A vacancy of Ga next to interstitial F in wurtzite GaN in P63mc (charge -2, atom: N with 1 F at 1.47 Å and 3 Ga at 1.95 to 1.96 Å, 1.5 Å from the defect) was studied in r2SCAN ΔSCF (remark: such values missed their lab check), where its ΔEB(N 1s) relative to the perfect crystal equals 1.32 eV, its initial-state contribution to the N 1s core-level shift relative to the perfect crystal equals 1.26 eV and its final-state contribution to the N 1s core-level shift relative to the perfect crystal equals 0.06 eV.